| crystal | space group | system | method | remark | result |
|---|---|---|---|---|---|
| Suzuki-type Na6MnCl8 | - | neutral point defect Va_Cl (5-fold site), 30-atom supercell | DFT (r2SCAN) | - | total magnetic moment per cell 9 Bohr magnetons; maximum spin magnetic moment on a single atom 4.441 Bohr magnetons |
| trigonal Ca2AsCl | P3m1 | neutral point defect Va_Cl, biaxial ε∥ = +1.5%, (0001) plane in the ordered lattice's basis, cell size 36 atoms | PBE+D4 | doubtful | total magnetic moment per cell 0.018 Bohr magnetons; maximum spin magnetic moment on a single atom 0.007 Bohr magnetons |
| alpha-trisilicon tetranitride | - | neutral point defect Va_Si (site 2 of 2), 28-atom supercell | DFT (r2SCAN) | - | total magnetic moment per cell 4 Bohr magnetons; maximum spin magnetic moment on a single atom 0.645 Bohr magnetons |
| trigonal Mo4SSeTe6 | P3m1 | neutral point defect Va_Mo (site 2 of 4), 36-atom supercell | rev-vdW-DF2 | - | total magnetic moment per cell 0.100 Bohr magnetons; maximum spin magnetic moment on a single atom 0.009 Bohr magnetons |
| 2H ε-gallium monoselenide | - | neutral point defect H_i, 32-atom supercell | PBE+D3 | doubtful: the moment doesn't fit the electron count, so bands are partly filled on this k-mesh | total magnetic moment per cell 0.562 Bohr magnetons; maximum spin magnetic moment on a single atom 0.112 Bohr magnetons |
| rhombohedral Mn2NF | R-3m | point defect O_F, 1 of 7 replaced | hybrid DFT (HSE06) | not the ground state; doubtful: the cells may be in different spin or electronic states, so their differences needn't come from the stated change | total magnetic moment per cell 51 Bohr magnetons; maximum spin magnetic moment on a single atom 4.034 Bohr magnetons |
| Hf2N2S | P-3m1 | C substituting for N, 25% C | DFT (PBE) | doubtful: the moment doesn't fit the electron count, so bands are partly filled on this k-mesh | total magnetic moment per cell 0.578 Bohr magnetons; maximum spin magnetic moment on a single atom 0.184 Bohr magnetons |
| zinc-blende InAs | F-43m | Ge substituting for As, 1 in 16 | B3LYP | doubtful | total magnetic moment per cell 3 Bohr magnetons |
| alpha-AgGaO2 | R-3m | neutral O interstitial, 28-atom cell | PBEsol+D3 | - | total magnetic moment per cell 2 Bohr magnetons; maximum spin magnetic moment on a single atom 0.415 Bohr magnetons |
| beta-YPS | - | point defect Sb_Si, 1 of 6 replaced | DFT (r2SCAN) | - | total magnetic moment per cell 1 Bohr magnetons; maximum spin magnetic moment on a single atom 0.230 Bohr magnetons |
| Hf4S5ClSe2 | Cm | close pair | r²SCAN+D3(BJ) | doubtful: the moment doesn't fit the electron count, so bands are partly filled on this k-mesh | total magnetic moment per cell 0.667 Bohr magnetons; maximum spin magnetic moment on a single atom 0.044 Bohr magnetons |
| Ga4Se3S | P3m1 | Zn substituting for Ga (site 3 of 4), under -2.4% of biaxial strain in the (0001) plane, 1 in 16 | PBE+D3(BJ) | doubtful: the moment doesn't fit the electron count, so bands are partly filled on this k-mesh | total magnetic moment per cell 0.554 Bohr magnetons; maximum spin magnetic moment on a single atom 0.025 Bohr magnetons |
| rhombohedral ScGaAl2O6 | R3 | point defect Si_Ga, 1 of 4 replaced | DFT (PBE) | doubtful | total magnetic moment per cell 0.483 Bohr magnetons; maximum spin magnetic moment on a single atom 0.074 Bohr magnetons |
| zinc-blende ZnS | F-43m | point defect N_S, doped with 25% nitrogen | PBE+D4 | doubtful | total magnetic moment per cell 0.287 Bohr magnetons; maximum spin magnetic moment on a single atom 0.070 Bohr magnetons |
| YSc2InN4 | I-4m2 | Si substituting for N (next to 2 In, 3 Sc and 1 Y), 1 in 16 | DFT (r2SCAN) | doubtful | total magnetic moment per cell 0.333 Bohr magnetons; maximum spin magnetic moment on a single atom 0.064 Bohr magnetons |
| rhombohedral Y2ScGaN4 | R-3m | point defect Ca_Y, doped with 25% calcium | DFT (r2SCAN) | doubtful | total magnetic moment per cell 0.420 Bohr magnetons; maximum spin magnetic moment on a single atom 0.157 Bohr magnetons |